Computed values

| Formula | Symmetry | Functional | Computed band-gap energy [eV] |
|---|---|---|---|
| PaBr5 | P2_1/c | r2SCAN+rVV10 | 2.12 |